{"formula": "cubic zinc selenide", "case": "phosphorus replacing selenium (P(Se))", "xc": "DD-RSH-CAM", "remark": "a lower state may be missing; a charge may not be stable; this method missed its lab check", "trap level Et − Ev (+/0) [eV]": 0.11, "trap depth Ec − Et (+/0) [eV]": 2.97}